DFT results

Within r2SCAN+rVV10, the reaction HfCp2Me2 → Hf(C5H5)2Me* + Me* (HfCp2Me2 = bis(cyclopentadienyl)dimethylhafnium) at a full inhibitor layer of butanal (bound by butanal → C4H7O* + ½ H2; 4.0 per nm²) on clean W(110) (1.48 nm² supercell) (remark: other bonds change too; the inhibitors move aside, over an unknown barrier) is found to have a reacting Hf-C distance at the transition state of 2.83 angstrom and a reacting C-W distance at the transition state of 2.49 angstrom.